Computed values

Calculations on Sr3Ti2Nb4O11 (P4/mmm, #123) with r2SCAN meta-GGA yield a D_calc of 5.76 g cm⁻³, an E_compound − E_competing phases of 100 meV/atom, an E_coh per atom of 6.45 eV/atom and a density of states at the Fermi energy of 0.16 per eV per atom.
Calculations on TbMnWO6 (P1, #1) with r²SCAN+U yield a D_calc of 7.37 g cm⁻³ and an E_compound − E_competing phases of 41 meV/atom.
With r²SCAN+rVV10, we obtain for Rb2SnCl6 (Fm-3m) a D_calc of 3.32 g cm⁻³, an E_compound − E_competing phases of -162 meV/atom and an E_coh per atom of 3.28 eV/atom.
Calculations on LuMnRh2 (Fm-3m, #225) with r2SCAN meta-GGA yield a D_calc of 11.13 g cm⁻³, an E_compound − E_competing phases of -4 meV/atom, an E_coh per atom of 5.34 eV/atom and a density of states at the Fermi energy of 0.50 per eV per atom.
Calculations on Hg6Si3Te11 (P1, #1) (no spin) with r2SCAN meta-GGA yield a D_calc of 6.38 g cm⁻³ and an E_coh per atom of 2.20 eV/atom.
With r2SCAN meta-GGA, we obtain for Co6ZnGa (Fm-3m, #225) a D_calc of 8.81 g cm⁻³, an E_compound − E_competing phases of 93 meV/atom, an E_coh per atom of 4.05 eV/atom and a density of states at the Fermi energy of 1.01 per eV per atom.
With r²SCAN+U, we obtain for Sr2FeCrO6 (I4mm) a D_calc of 5.41 g cm⁻³ and an E_compound − E_competing phases of 65 meV/atom.
In the lab, MnF3 (triclinic, distorted rhombohedral, P-1) shows a density of 3.66 g/cm³ (powder, X-ray diffraction). Calculations on manganese trifluoride (R-3m, #166) with r²SCAN+U yield a D_calc of 2.72 g cm⁻³ and an E_compound − E_competing phases of 168 meV/atom.
Calculations on Ni2MnTeO6 (R3, #146) with r²SCAN+U yield a D_calc of 6.09 g cm⁻³ and an E_compound − E_competing phases of 34 meV/atom.
With LAK, we obtain for LiMgP (R-3m, #166) a D_calc of 1.91 g cm⁻³.
In experiments on CoO2H (P63/mmc), the density is 4.912 g/cm³ (heterogenite, calculated from X-ray cell). With DFT (PBE), we obtain for heterogenite-2H (cobalt oxide hydroxide) a D_calc of 4.89 g cm⁻³, an E_compound − E_competing phases of 7 meV/atom and an E_coh per atom of 4.42 eV/atom.
Calculations on Na2LiFe2O5 (P1, #1) with r2SCAN meta-GGA yield a D_calc of 3.39 g cm⁻³, an E_compound − E_competing phases of 96 meV/atom and an E_coh per atom of 4.43 eV/atom.
With r²SCAN+rVV10, we obtain for PdSe6Cl2 (P2_1/c, #14) a D_calc of 4.64 g cm⁻³, an E_compound − E_competing phases of 7 meV/atom and an E_coh per atom of 2.86 eV/atom.
When BaGeOS2 (P212121) is measured, the density is 3.925 g/cm³ (orthorhombic, calculated from X-ray cell). Calculations on BaGeOS2 (P2_12_12_1, #19) with DFT (PBE) yield a D_calc of 3.63 g cm⁻³, an E_compound − E_competing phases of -14 meV/atom and an E_coh per atom of 4.52 eV/atom.
Calculations on Lu3RhO6 (R3, #146) with r²SCAN+rVV10 yield a D_calc of 9.50 g cm⁻³, an E_compound − E_competing phases of 100 meV/atom and an E_coh per atom of 6.76 eV/atom.
Experimentally, SmH2 (Fm-3m) has a density of 6.52 g/cm³. With r2SCAN meta-GGA, we obtain for cubic samarium dihydride a D_calc of 6.53 g cm⁻³ and a density of states at the Fermi energy of 0.23 per eV per atom.
Calculations on BaTe2 (I4/mcm) with r2SCAN meta-GGA yield a D_calc of 5.49 g cm⁻³ and an E_compound − E_competing phases of -16 meV/atom.
Calculations on sodium yttrium chloride (R-3, #148) with DFT (PBE) yield a D_calc of 2.19 g cm⁻³, an E_compound − E_competing phases of -8 meV/atom and an E_coh per atom of 3.66 eV/atom.
With r2SCAN meta-GGA, we obtain for La2AlMoO6 (P21/c) a D_calc of 6.80 g cm⁻³, an E_compound − E_competing phases of 71 meV/atom and an E_coh per atom of 6.59 eV/atom.
Calculations on SrNi2B2 (C2/c) with r2SCAN meta-GGA yield a D_calc of 5.74 g cm⁻³, an E_compound − E_competing phases of 103 meV/atom, an E_coh per atom of 4.99 eV/atom and a density of states at the Fermi energy of 0.21 per eV per atom.
Calculations on Ti2CN (R-3m, #166) with DFT (PBE) yield a D_calc of 5.12 g cm⁻³, an E_compound − E_competing phases of -13 meV/atom, an E_coh per atom of 7.23 eV/atom and a density of states at the Fermi energy of 0.35 per eV per atom.
Calculations on Cr5Ir2Si (Pmm2, #25) with DFT (PBE) yield a D_calc of 11.14 g cm⁻³, an E_coh per atom of 5.14 eV/atom and a density of states at the Fermi energy of 1.04 per eV per atom.
Calculations on Na3SrTaO5 (P-1, #2) with r2SCAN meta-GGA yield a D_calc of 5.18 g cm⁻³, an E_compound − E_competing phases of 23 meV/atom and an E_coh per atom of 5.31 eV/atom.
Calculations on Tl2CuMnCl6 (Cmcm, #63) with r²SCAN+U yield a D_calc of 5.14 g cm⁻³, an E_compound − E_competing phases of 22 meV/atom and a density of states at the Fermi energy of 0.14 per eV per atom.
Calculations on CuV3S6 (R3, #146) with r2SCAN meta-GGA yield a D_calc of 3.83 g cm⁻³, an E_compound − E_competing phases of 62 meV/atom, an E_coh per atom of 4.53 eV/atom and a density of states at the Fermi energy of 0.17 per eV per atom.
Calculations on La2CI2 (R-3m) with r²SCAN+D4 yield a D_calc of 5.65 g cm⁻³ and an E_compound − E_competing phases of 167 meV/atom.
With DFT (PBEsol), we obtain for NiHfS2 (P3m1, #156) a D_calc of 7.68 g cm⁻³ and a density of states at the Fermi energy of 0.05 per eV per atom.
Experimentally, Ag2HgI4 (I-4) has a density of 6.02 g/cm³. Calculations on tetragonal silver tetraiodomercurate(II) with r²SCAN+rVV10 yield a D_calc of 6.03 g cm⁻³ and an E_coh per atom of 2.13 eV/atom.
Calculations on Sr3Ni2O4(PO4)2 (C2/m, #12) with r²SCAN+U yield a D_calc of 4.43 g cm⁻³, an E_compound − E_competing phases of 65 meV/atom and a density of states at the Fermi energy of 0.32 per eV per atom.
With HSE06 hybrid DFT, we obtain for Na9Sm6NbO16 (P2/m, #10) a D_calc of 5.33 g cm⁻³.
Experimentally, NaMnO2 (β, Pmmn) has a density of 4.2 g/cm³. With r²SCAN+U, we obtain for NaMnO2 (I41/amd) a D_calc of 4.39 g cm⁻³, an E_compound − E_competing phases of 120 meV/atom and a density of states at the Fermi energy of 0.06 per eV per atom.
Calculations on TiPO3F3 (Pca2_1, #29) with r²SCAN+rVV10 yield a D_calc of 2.66 g cm⁻³, an E_compound − E_competing phases of 25 meV/atom and an E_coh per atom of 5.52 eV/atom.